Relaxed structures from a DFT study of interstitial Hf at the Lomer edge dislocation in Si (Fd-3m)

They can include metastable forms and reference structures, such as a clean host or a free molecule. Learned potentials proposed many of the starting structures, and made any amorphous part.

The defect in the dipole's cell (HfSi560), relaxed in r2SCAN:
561
Lattice="19.118 -19.3038 -1.9265 19.1181 19.3038 1.9234 0 0 15.3992" pbc="T T T"
Si 19.235 -17.234 0.003
Si 21.242 -15.857 0
Si 17.466 -15.776 0.026
Si 15.891 -11.685 0
Si 19.633 -11.73 0.001
Si 23.465 -11.732 -0.002
Si 12.123 -11.569 -0.001
Si 25.438 -10.369 -0.002
Si 14.044 -10.302 -0.001
Si 17.778 -10.322 -0.001
Si 21.549 -10.34 -0.002
Si 8.271 -6.481 -0.001
Si 12.104 -6.48 -0.001
Si 15.805 -6.319 -0.001
Si 19.492 -6.204 -0.002
Si 23.333 -6.189 -0.003
Si 27.237 -6.095 -0.003
Si 31.239 -5.99 -0.003
Si 10.187 -5.242 -0.001
Si 6.492 -5.028 -0.001
Si 13.882 -5.028 -0.001
Si 17.547 -4.818 -0.002
Si 21.343 -4.811 -0.002
Si 25.199 -4.76 -0.003
Si 29.142 -4.669 -0.002
Si 33.355 -4.727 -0.003
Hf 29.665 -1.573 -0.003
Si 9.004 -1.247 -0.001
Si 11.383 -1.246 -0.001
Si 5.433 -0.763 0
Si 14.957 -0.761 -0.002
Si 1.586 -0.698 0
Si 18.815 -0.706 -0.002
Si 22.67 -0.666 -0.002
Si 26.595 -0.58 -0.002
Si 35.976 -0.638 -0.003
Si 32.437 -0.385 -0.003
Si 31.844 -1.741 1.765
Si 18.878 -18.583 1.924
Si 21.408 -14.489 1.926
Si 17.618 -14.447 1.948
Si 19.558 -13.081 1.936
Si 23.402 -13.131 1.925
Si 15.829 -12.996 1.925
Si 10.189 -9.024 1.925
Si 14.038 -9.019 1.925
Si 17.768 -8.99 1.926
Si 21.533 -8.957 1.927
Si 25.42 -8.948 1.932
Si 29.299 -8.911 1.92
Si 8.26 -7.756 1.925
Si 12.117 -7.754 1.924
Si 15.879 -7.63 1.925
Si 19.607 -7.566 1.925
Si 23.443 -7.574 1.929
Si 27.334 -7.501 1.935
Si 10.191 -3.996 1.924
Si 6.591 -3.728 1.925
Si 13.791 -3.727 1.924
Si 17.351 -3.463 1.924
Si 21.141 -3.444 1.924
Si 25.004 -3.364 1.913
Si 33.574 -3.307 1.889
Si 29.002 -3.203 1.925
Si 8.507 -2.479 1.924
Si 11.876 -2.479 1.925
Si 5.006 -2.097 1.925
Si 15.376 -2.095 1.924
Si 19.148 -2.051 1.924
Si 22.958 -2.022 1.925
Si 35.644 -2.007 1.918
Si 26.868 -1.945 1.927
Si 7.951 1.901 1.925
Si 12.442 1.902 1.925
Si 3.963 2.03 1.927
Si 16.436 2.028 1.924
Si 20.292 2.059 1.925
Si 24.085 2.098 1.931
Si 27.66 2.412 1.921
Si 31.031 2.441 1.935
Si 10.195 3.121 1.925
Si 6.06 3.352 1.925
Si 14.334 3.352 1.925
Si 18.278 3.444 1.924
Si 22.104 3.464 1.927
Si 25.73 3.675 1.909
Si 32.943 3.718 1.925
Si 29.333 3.952 1.909
Si 8.255 7.493 1.924
Si 12.127 7.499 1.924
Si 16.031 7.581 1.924
Si 19.876 7.564 1.923
Si 23.619 7.606 1.921
Si 27.383 7.729 1.922
Si 10.187 8.941 1.924
Si 14.052 8.951 1.924
Si 17.954 8.962 1.924
Si 21.73 8.974 1.922
Si 25.46 8.996 1.922
Si 29.31 9 1.922
Si 23.685 12.985 1.923
Si 16.117 13.14 1.924
Si 19.986 13.105 1.924
Si 18.131 14.504 1.924
Si 21.94 14.485 1.923
Si 34.63 2.19 1.984
Si 21.229 -15.862 3.849
Si 14.039 -10.304 3.85
Si 8.271 -6.481 3.85
Si 12.106 -6.479 3.849
Si 15.81 -6.317 3.85
Si 31.272 -6.001 3.826
Si 10.188 -5.242 3.849
Si 6.491 -5.029 3.849
Si 13.886 -5.027 3.849
Si 17.556 -4.818 3.849
Si 21.364 -4.808 3.849
Si 25.247 -4.737 3.848
Si 33.346 -4.703 3.82
Si 9.002 -1.246 3.849
Si 11.382 -1.246 3.85
Si 14.961 -0.762 3.85
Si 35.942 -0.658 3.847
Si 26.622 -0.558 3.85
Si 32.044 -0.529 3.798
Si 7.555 0.55 3.85
Si 12.831 0.55 3.85
Si 16.766 0.674 3.849
Si 28.141 1.187 3.848
Si 10.195 4.583 3.85
Si 14.211 4.751 3.849
Si 18.103 4.815 3.849
Si 25.624 4.988 3.836
Si 29.318 5.205 3.838
Si 12.153 6.05 3.849
Si 16.103 6.179 3.849
Si 19.971 6.199 3.85
Si 23.694 6.286 3.841
Si 27.399 6.447 3.842
Si 31.229 6.459 3.846
Si 21.729 10.31 3.848
Si 25.459 10.28 3.848
Si 14.05 10.392 3.845
Si 17.956 10.351 3.85
Si 16.042 11.743 3.848
Si 19.886 11.737 3.848
Si 23.617 11.671 3.848
Si 12.117 11.847 3.838
Si 22.146 15.842 3.848
Si 18.35 15.878 3.844
Si 20.352 17.259 3.845
Si 19.217 -17.243 3.85
Si 17.415 -15.827 3.854
Si 15.886 -11.686 3.851
Si 19.636 -11.725 3.858
Si 23.464 -11.733 3.853
Si 12.117 -11.573 3.85
Si 25.437 -10.372 3.856
Si 17.775 -10.324 3.851
Si 21.551 -10.337 3.855
Si 19.506 -6.199 3.85
Si 23.366 -6.168 3.85
Si 27.313 -6.038 3.85
Si 29.269 -4.578 3.862
Si 5.424 -0.764 3.851
Si 1.565 -0.704 3.851
Si 18.824 -0.706 3.851
Si 22.687 -0.667 3.853
Si 3.623 0.674 3.851
Si 20.633 0.714 3.851
Si 24.502 0.76 3.852
Si 34.151 0.791 3.856
Si 30.529 1.206 3.851
Si 6.178 4.749 3.851
Si 21.92 4.817 3.851
Si 33.017 5.018 3.85
Si 8.235 6.047 3.851
Si 31.595 -1.876 5.74
Si 18.863 -18.59 5.773
Si 17.596 -14.473 5.773
Si 21.402 -14.493 5.774
Si 19.542 -13.098 5.774
Si 23.397 -13.135 5.774
Si 15.825 -13 5.774
Si 10.188 -9.024 5.774
Si 14.038 -9.019 5.774
Si 17.77 -8.988 5.774
Si 21.544 -8.946 5.774
Si 25.436 -8.931 5.776
Si 29.308 -8.904 5.769
Si 8.259 -7.756 5.774
Si 12.116 -7.754 5.774
Si 15.88 -7.63 5.774
Si 19.612 -7.564 5.774
Si 23.457 -7.564 5.775
Si 27.356 -7.477 5.776
Si 10.19 -3.995 5.774
Si 6.584 -3.727 5.774
Si 13.797 -3.725 5.774
Si 17.372 -3.461 5.773
Si 21.193 -3.436 5.774
Si 25.137 -3.341 5.774
Si 33.476 -3.335 5.765
Si 29.311 -3.086 5.765
Si 8.503 -2.48 5.774
Si 11.878 -2.479 5.774
Si 4.992 -2.099 5.774
Si 15.388 -2.096 5.773
Si 19.178 -2.052 5.774
Si 23.032 -2.021 5.775
Si 35.585 -2.013 5.768
Si 27.036 -1.9 5.773
Si 7.946 1.9 5.775
Si 12.442 1.902 5.774
Si 3.952 2.027 5.776
Si 16.437 2.028 5.774
Si 20.292 2.058 5.775
Si 24.09 2.095 5.775
Si 34.554 2.113 5.778
Si 27.63 2.444 5.764
Si 31.012 2.456 5.77
Si 10.194 3.121 5.775
Si 6.054 3.35 5.775
Si 14.334 3.352 5.775
Si 18.278 3.444 5.775
Si 22.106 3.46 5.775
Si 25.709 3.696 5.768
Si 32.931 3.711 5.771
Si 29.317 3.964 5.766
Si 8.257 7.495 5.775
Si 12.127 7.5 5.773
Si 16.03 7.584 5.773
Si 19.876 7.565 5.774
Si 23.622 7.602 5.769
Si 27.383 7.723 5.77
Si 10.19 8.944 5.773
Si 14.051 8.955 5.771
Si 17.955 8.962 5.774
Si 21.732 8.97 5.771
Si 25.462 8.992 5.771
Si 29.307 8.999 5.773
Si 23.685 12.984 5.774
Si 19.983 13.106 5.773
Si 16.112 13.156 5.766
Si 18.126 14.506 5.768
Si 21.937 14.484 5.772
Si 19.216 -17.245 7.696
Si 21.228 -15.864 7.696
Si 17.414 -15.828 7.692
Si 15.887 -11.686 7.697
Si 19.637 -11.724 7.689
Si 23.467 -11.73 7.696
Si 12.117 -11.573 7.697
Si 25.442 -10.366 7.696
Si 14.039 -10.305 7.698
Si 17.776 -10.324 7.697
Si 21.553 -10.336 7.693
Si 8.271 -6.48 7.699
Si 12.107 -6.478 7.698
Si 15.814 -6.316 7.698
Si 19.514 -6.196 7.697
Si 23.381 -6.163 7.698
Si 27.341 -6.021 7.697
Si 31.274 -6.011 7.697
Si 10.189 -5.242 7.699
Si 6.49 -5.029 7.699
Si 13.889 -5.027 7.698
Si 17.563 -4.818 7.698
Si 21.377 -4.807 7.697
Si 25.271 -4.738 7.697
Si 33.344 -4.725 7.697
Si 29.309 -4.55 7.697
Si 9.001 -1.246 7.698
Si 11.381 -1.245 7.699
Si 5.418 -0.765 7.699
Si 14.964 -0.763 7.698
Si 1.553 -0.707 7.699
Si 18.831 -0.708 7.698
Si 22.703 -0.667 7.698
Si 35.919 -0.664 7.696
Si 26.65 -0.549 7.697
Si 31.982 -0.547 7.697
Si 7.551 0.548 7.699
Si 12.833 0.549 7.699
Si 3.615 0.671 7.699
Si 16.77 0.673 7.698
Si 20.64 0.713 7.698
Si 24.515 0.76 7.698
Si 34.117 0.774 7.696
Si 28.129 1.222 7.697
Si 30.513 1.229 7.697
Si 10.195 4.584 7.699
Si 6.177 4.749 7.699
Si 14.211 4.752 7.699
Si 18.101 4.816 7.699
Si 21.92 4.816 7.699
Si 25.615 4.997 7.698
Si 33.017 5.012 7.697
Si 29.312 5.207 7.697
Si 8.235 6.048 7.7
Si 12.152 6.053 7.699
Si 16.101 6.181 7.699
Si 19.97 6.199 7.699
Si 23.688 6.292 7.698
Si 27.395 6.449 7.698
Si 31.228 6.453 7.697
Si 21.73 10.307 7.698
Si 25.46 10.277 7.698
Si 14.052 10.395 7.694
Si 17.953 10.357 7.696
Si 19.887 11.737 7.697
Si 23.618 11.669 7.698
Si 16.039 11.753 7.693
Si 12.124 11.854 7.69
Si 22.125 15.841 7.698
Si 18.304 15.871 7.697
Si 20.321 17.254 7.697
Si 18.877 -18.584 9.622
Si 21.406 -14.491 9.618
Si 17.617 -14.449 9.597
Si 19.556 -13.083 9.609
Si 23.401 -13.134 9.618
Si 15.828 -12.998 9.621
Si 10.19 -9.024 9.623
Si 14.04 -9.019 9.622
Si 17.772 -8.989 9.621
Si 21.541 -8.952 9.619
Si 25.435 -8.932 9.618
Si 29.307 -8.904 9.625
Si 8.261 -7.756 9.624
Si 12.118 -7.754 9.623
Si 15.881 -7.63 9.622
Si 19.612 -7.565 9.62
Si 23.454 -7.568 9.619
Si 27.356 -7.478 9.617
Si 10.19 -3.995 9.623
Si 6.584 -3.727 9.623
Si 13.797 -3.725 9.623
Si 17.372 -3.461 9.622
Si 21.192 -3.437 9.621
Si 25.137 -3.341 9.621
Si 33.476 -3.335 9.629
Si 29.31 -3.086 9.63
Si 8.503 -2.479 9.623
Si 11.878 -2.479 9.623
Si 4.992 -2.099 9.624
Si 15.388 -2.097 9.622
Si 19.178 -2.052 9.622
Si 23.032 -2.021 9.621
Si 35.585 -2.013 9.624
Si 27.036 -1.9 9.621
Si 7.947 1.9 9.623
Si 12.442 1.901 9.623
Si 3.952 2.026 9.623
Si 16.437 2.028 9.622
Si 20.292 2.058 9.621
Si 24.09 2.095 9.621
Si 34.553 2.112 9.614
Si 27.63 2.443 9.629
Si 31.012 2.456 9.625
Si 10.194 3.121 9.623
Si 6.054 3.349 9.623
Si 14.334 3.352 9.623
Si 18.277 3.444 9.623
Si 22.106 3.46 9.622
Si 25.709 3.695 9.627
Si 32.93 3.71 9.622
Si 29.317 3.963 9.628
Si 8.259 7.499 9.623
Si 12.128 7.504 9.623
Si 16.029 7.587 9.624
Si 19.873 7.568 9.623
Si 23.621 7.602 9.626
Si 27.383 7.723 9.625
Si 10.192 8.95 9.623
Si 14.051 8.961 9.623
Si 17.952 8.968 9.623
Si 21.731 8.971 9.625
Si 25.462 8.992 9.624
Si 29.307 8.999 9.622
Si 23.683 12.985 9.622
Si 16.114 13.147 9.624
Si 19.982 13.105 9.623
Si 18.122 14.501 9.623
Si 21.934 14.484 9.623
Si 31.594 -1.876 9.654
Si 19.235 -17.235 11.543
Si 21.242 -15.857 11.545
Si 17.465 -15.777 11.52
Si 15.89 -11.685 11.546
Si 19.632 -11.731 11.543
Si 23.464 -11.735 11.541
Si 12.122 -11.57 11.548
Si 25.436 -10.373 11.538
Si 14.043 -10.302 11.547
Si 17.777 -10.323 11.546
Si 21.548 -10.342 11.543
Si 8.271 -6.48 11.548
Si 12.106 -6.479 11.547
Si 15.811 -6.318 11.546
Si 19.506 -6.2 11.545
Si 23.365 -6.17 11.543
Si 27.313 -6.039 11.543
Si 10.189 -5.242 11.548
Si 6.491 -5.028 11.548
Si 13.887 -5.028 11.547
Si 17.557 -4.818 11.546
Si 21.364 -4.809 11.545
Si 25.246 -4.739 11.546
Si 29.269 -4.579 11.532
Si 9.002 -1.247 11.547
Si 11.382 -1.246 11.548
Si 5.424 -0.764 11.548
Si 14.961 -0.762 11.546
Si 1.565 -0.704 11.548
Si 18.823 -0.707 11.545
Si 22.687 -0.668 11.543
Si 35.942 -0.659 11.545
Si 26.622 -0.558 11.545
Si 7.555 0.549 11.548
Si 12.831 0.55 11.547
Si 3.623 0.674 11.548
Si 16.766 0.674 11.547
Si 20.633 0.714 11.545
Si 24.502 0.76 11.543
Si 34.15 0.79 11.537
Si 28.141 1.187 11.545
Si 30.528 1.205 11.544
Si 10.196 4.584 11.547
Si 6.179 4.749 11.546
Si 14.211 4.752 11.548
Si 18.102 4.816 11.547
Si 21.92 4.817 11.545
Si 33.016 5.018 11.543
Si 8.236 6.048 11.546
Si 12.153 6.052 11.547
Si 16.102 6.181 11.548
Si 19.97 6.2 11.546
Si 31.229 6.458 11.547
Si 21.727 10.311 11.548
Si 25.458 10.28 11.547
Si 19.885 11.739 11.549
Si 23.617 11.672 11.547
Si 22.125 15.842 11.548
Si 18.304 15.871 11.549
Si 20.321 17.254 11.548
Si 31.271 -6.001 11.568
Si 33.346 -4.703 11.574
Si 32.044 -0.53 11.596
Si 25.624 4.988 11.559
Si 29.318 5.205 11.556
Si 23.693 6.286 11.554
Si 27.399 6.446 11.553
Si 14.052 10.395 11.553
Si 17.953 10.356 11.551
Si 16.039 11.752 11.554
Si 12.124 11.854 11.557
Si 34.629 2.189 13.409
Si 18.903 -18.575 13.473
Si 17.609 -14.458 13.472
Si 21.408 -14.489 13.472
Si 19.552 -13.089 13.472
Si 23.402 -13.13 13.471
Si 15.832 -12.994 13.473
Si 10.19 -9.022 13.473
Si 14.039 -9.019 13.472
Si 17.768 -8.99 13.471
Si 21.533 -8.958 13.468
Si 25.42 -8.948 13.462
Si 29.299 -8.911 13.474
Si 8.26 -7.755 13.473
Si 12.118 -7.754 13.472
Si 15.88 -7.629 13.472
Si 19.607 -7.566 13.47
Si 23.443 -7.575 13.466
Si 27.334 -7.501 13.459
Si 10.191 -3.996 13.473
Si 6.591 -3.728 13.473
Si 13.791 -3.727 13.472
Si 17.351 -3.463 13.471
Si 21.141 -3.445 13.471
Si 25.003 -3.365 13.481
Si 33.573 -3.307 13.505
Si 29.001 -3.204 13.469
Si 8.507 -2.479 13.473
Si 11.876 -2.48 13.473
Si 5.006 -2.097 13.474
Si 15.376 -2.096 13.472
Si 19.149 -2.051 13.472
Si 22.958 -2.023 13.471
Si 35.644 -2.007 13.475
Si 26.868 -1.945 13.468
Si 7.951 1.901 13.472
Si 12.442 1.902 13.472
Si 3.963 2.03 13.471
Si 16.436 2.029 13.472
Si 20.291 2.059 13.47
Si 24.085 2.098 13.465
Si 27.66 2.412 13.472
Si 31.03 2.441 13.461
Si 10.196 3.121 13.472
Si 6.06 3.352 13.471
Si 14.334 3.352 13.472
Si 18.277 3.445 13.472
Si 22.104 3.465 13.469
Si 25.73 3.675 13.486
Si 32.943 3.718 13.469
Si 29.332 3.952 13.486
Si 8.256 7.495 13.472
Si 12.127 7.5 13.474
Si 16.03 7.583 13.474
Si 19.876 7.564 13.472
Si 23.619 7.606 13.474
Si 27.383 7.729 13.473
Si 10.19 8.944 13.474
Si 14.051 8.955 13.476
Si 17.955 8.962 13.473
Si 21.73 8.973 13.473
Si 25.46 8.996 13.473
Si 29.31 9 13.472
Si 23.684 12.986 13.472
Si 19.982 13.108 13.474
Si 16.112 13.156 13.481
Si 18.125 14.507 13.479
Si 21.936 14.485 13.473
Si 31.844 -1.742 13.629
Si 7.56 0.551 15.398
Si 12.829 0.551 15.398
Si 3.636 0.679 15.399
Si 16.761 0.675 15.397
Si 20.623 0.717 15.397
Si 24.472 0.781 15.397
Si 34.344 0.999 15.396
Si 28.172 1.152 15.396
Si 30.627 1.181 15.397
Si 10.195 4.583 15.398
Si 6.179 4.749 15.398
Si 14.212 4.75 15.398
Si 18.103 4.814 15.398
Si 21.922 4.815 15.398
Si 25.621 4.995 15.397
Si 33.025 5.016 15.396
Si 29.319 5.215 15.397
Si 8.235 6.047 15.397
Si 12.153 6.05 15.398
Si 16.103 6.179 15.398
Si 19.972 6.197 15.398
Si 23.691 6.289 15.397
Si 27.398 6.452 15.397
Si 31.236 6.459 15.396
Si 21.728 10.311 15.397
Si 25.459 10.282 15.397
Si 14.05 10.392 15.402
Si 17.956 10.351 15.397
Si 16.042 11.743 15.399
Si 19.886 11.738 15.398
Si 23.617 11.672 15.397
Si 12.116 11.846 15.41
Si 22.145 15.842 15.398
Si 18.349 15.878 15.403
Si 20.351 17.259 15.4
